{"formula": "NiCuZnAl(110) slab", "sg": "P4mm", "case": "thickness t = 6.1 Å", "xc": "DFT-LDA", "WF [eV]": 4.9}
{"formula": "ScZrIrAg", "sg": "F-43m", "case": "(110) surface, 4.7 Å film", "xc": "HSE06 hybrid DFT", "WF [eV]": 3.6}
{"formula": "VPt", "sg": "P4/mmm", "case": "(101) surface, 15.4 Å film", "xc": "DFT-LDA", "WF [eV]": 5.1}
{"formula": "Pd2PtGe2(100) slab", "sg": "Cmc2_1", "case": "thickness t = 3.8 Å", "xc": "HSE06 hybrid DFT", "WF [eV]": 4.8}
{"formula": "RhSb3S8", "sg": "R-3m", "case": "isolated sheet, 2L", "xc": "HSE06+D3(BJ)", "WF [eV]": 5.3}
{"formula": "Y2RuNi(110) slab", "sg": "P4/mmm", "case": "thickness t = 11.9 Å", "xc": "HSE06 hybrid DFT", "WF [eV]": 3.4}
{"formula": "Zr3O(11-20) slab", "sg": "P6_322", "case": "thickness t = 8.4 Å", "xc": "r2SCAN meta-GGA", "WF [eV]": 3.4}
{"formula": "La2SbSe(11-20) slab", "sg": "R-3m", "case": "thickness t = 4.4 Å", "xc": "r2SCAN meta-GGA", "WF [eV]": 2.8}
{"formula": "Ca2PdAl3(10-10) slab", "sg": "P6_3/mmc", "case": "thickness t = 4.8 Å", "xc": "vdW-DF3-opt2", "WF [eV]": 3.3}
{"formula": "Mg3Ga(111) slab", "sg": "Pm-3m", "case": "thickness t = 5.0 Å", "xc": "HSE06 hybrid DFT", "WF [eV]": 4.0}
{"formula": "MgRuO4", "case": "(001)-cut slab, film thickness ca. 8 Å, Miller indices {101} referred to the underlying tetragonal lattice", "xc": "r2SCAN meta-GGA", "WF [eV]": 5.7}
{"formula": "TiNb4(100) slab", "sg": "C2/m", "case": "thickness t = 20.2 Å", "xc": "WC", "WF [eV]": 3.8}
{"formula": "Ni2AgIn2", "case": "(0001)-cut slab, ~10 Å thick, indexed on the ordered crystal's axes, outermost In replaced by Al", "xc": "HSE06 hybrid DFT", "WF [eV]": 4.5}
{"formula": "LaCo2", "sg": "P6/mmm", "case": "(11-20) surface, 5.8 Å film", "xc": "PBEsol+SOC", "WF [eV]": 3.3}
{"formula": "CuGeSiP3", "sg": "Cm", "case": "(010) surface, 5.6 Å film", "xc": "DFT-LDA", "WF [eV]": 5.4}
{"formula": "CuGe2P3(100) slab", "sg": "Imm2", "case": "thickness t = 7.6 Å", "xc": "r2SCAN+rVV10", "WF [eV]": 5.2}